First-principles data

We ran r²SCAN+rVV10 on the reaction EtOH → OEt* + H* (by O-H scission; EtOH = ethanol) on amorphous WO3 with 4.1 OH/nm² (model of the native oxide on W) (1.46 nm² cell) (remark: one patch of a glass that a learned potential made) and found that its H-O distance of the bond formed in the reaction, in the product geometry is 0.98 Å and its O-W distance of the bond formed in the reaction, in the product geometry is 1.85 Å.